Within r2SCAN, Sr2In3Al [Cm, monoclinic] is found to have a ΔEf of -0.52 eV per atom.
α-Sm2S3 was studied in r2SCAN, where its me* along c equals 0.39 mₑ, its b-axis electron effective mass equals 0.39 mₑ and its electron effective mass along [100] equals 0.42 mₑ.